PtBaS2 [Cmcm, orthorhombic]
functional: r2SCAN+rVV10 shifted to the HSE06 gap
n∞: 2.68
ε_inf: 7.17
index of refraction n for 589 nm light: 2.91
Δn (long-wavelength limit): 0.532
birefringence value (Δn) at λ = 589 nm: 0.793
photon energy at which the direct absorption coefficient reaches 1 μm⁻¹: 1.55 eV

PdAcKO3 [C2/m, monoclinic]
functional: DFT (r2SCAN)
closest Pd–O contact distance: 2.03 Å
closest Ac–O contact distance: 2.50 Å
closest K–O contact distance: 2.81 Å

NpRb3O4 [P2/c, monoclinic]
functional: r2SCAN+U
average Bader volume per Rb atom: 25.9 Å3
average Bader volume per Np atom: 16.0 Å3
average Bader volume per O atom: 16.7 Å3

C8H6AgN3 [P21/c]
functional: r2SCAN+rVV10 shifted to the HSE06 gap
n∞: 1.99
ε_inf: 3.95
index of refraction n for 589 nm light: 2.11
Δn (long-wavelength limit): 0.061
birefringence value (Δn) at λ = 589 nm: 0.105
Abbe's number: 9.4

Mg30NiTiO32 [P4/mmm]
functional: r2SCAN+U
m(Ni): 0.95 μB
m(Ti): -0.68 μB

BaSr2I6 [C2/m]
functional: r2SCAN+rVV10
theoretical bandgap: 3.87 eV

ScZrAu2 [Pm]
functional: DFT (r2SCAN)
ε2^inter(3 eV): 11
ε2^inter(5 eV): 5.5

Ba3Te2Br [C2/m, monoclinic]
functional: r2SCAN+rVV10
ρλ product along the least favorable axis: 37.6 ×10⁻¹⁶ Ω m²

Pu3HgNa4S8 [R-3m, rhombohedral]
functional: DFT (r2SCAN)
m(Pu): 4.51 μB

InSn2Se3 [Immm]
functional: r2SCAN+rVV10
ρλ product along the least favorable axis: 36.3 ×10⁻¹⁶ Ω m²

Cs2AgNbS4 [Fddd]
functional: r2SCAN+rVV10
rate of change of the band gap with pressure: 0.9 meV/GPa
theoretical dE_g/d ln V: -0.02 eV
theoretical V(∂Eg^dir/∂V): -0.01 eV
B: 18.0 GPa

TlUO8HSe2 [P2_1/c, monoclinic]
functional: DFT (r2SCAN)
5f-projected electron count per U site in the occupied bands: 2.6
band center ε_5f − E_VBM of occupied U states: -1.83 eV
1s-projected electron count per H site in the occupied bands: 0.3
band center ε_1s − E_VBM of occupied H states: -6.71 eV
4p-projected electron count per Se site in the occupied bands: 2.1
band center ε_4p − E_VBM of occupied Se states: -4.65 eV

C15H10ClNO4S [P-1, triclinic]
functional: r2SCAN+rVV10 shifted to the HSE06 gap
refractive index n at 38° from [100] (λ = 589 nm): 1.59
n (λ = 589 nm, E at 4° to c): 1.96
principal refractive index at 589 nm (39° from b): 2.40

C7H15BF3N3O3S [P-1]
functional: r2SCAN+rVV10 shifted to the HSE06 gap
n∞: 1.59
ε_inf: 2.51
index of refraction n for 589 nm light: 1.60
Δn (long-wavelength limit): 0.112
birefringence value (Δn) at λ = 589 nm: 0.121
Abbe's number: 52

SrRa4H10 [R-3m, rhombohedral]
functional: hybrid DFT (HSE06)
theoretical bandgap: 2.05 eV

Mn2WV [P4/mmm, tetragonal]
functional: DFT (r2SCAN)
ε2^inter(0.5 eV): 39
ε2^inter(0.75 eV): 31
ε2^inter(1 eV): 36
ε2^inter(1.25 eV): 31
ε2^inter(1.5 eV): 25
ε2^inter(2 eV): 19

NpHg3Se2Cl6 [C2/m, monoclinic]
functional: r2SCAN+U
opposite-spin valence band edge below the VBM: 0.31 eV
energy of the other spin channel's band edge above the conduction band minimum: 0.00 eV

PdMnCl6 [P-31m, trigonal]
functional: r2SCAN+U+rVV10
hole effective mass mh* in the (001) plane: 26 m0

Pb4SeS3 [R-3m, rhombohedral]
functional: r2SCAN+rVV10
closest Pb–S contact distance: 2.98 Å
closest Pb–Se contact distance: 3.05 Å

FeMnLaC2 [I-4m2, tetragonal]
functional: DFT (r2SCAN)
m(La): -0.09 μB
m(Mn): 1.84 μB
m(Fe): 1.07 μB
m(C): -0.13 μB

Ir3Ni [Imm2, orthorhombic]
functional: DFT (r2SCAN)
ħω_p (intraband, unscreened): 5.89 eV
unscreened plasma energy (minimum over polarisation directions): 4.79 eV
plasmonic FOM (−Re ε/Im ε) at 633 nm: 0.29
solar energy absorption of an opaque layer: 28 %
fraction of daylight transmitted by a 10-nm-thick film: 11 %
bandwidth of hyperbolic dispersion: 0.00 eV

BeSr2Si2O7 [P-42_1m, tetragonal]
functional: DFT (r2SCAN)
average Bader volume per Sr atom: 16.4 Å3
average Bader volume per Be atom: 1.4 Å3
average Bader volume per Si atom: 2.9 Å3
average Bader volume per O atom: 15.7 Å3

Ca6Bi2NS [Fm-3m]
functional: r2SCAN+rVV10
average Bader volume per Ca atom: 15.3 Å3
average Bader volume per Bi atom: 60.0 Å3
average Bader volume per N atom: 19.5 Å3
average Bader volume per S atom: 30.3 Å3

Ga2ZnSrSi [Imm2, orthorhombic]
functional: DFT (r2SCAN)
formation enthalpy: -0.39 eV per atom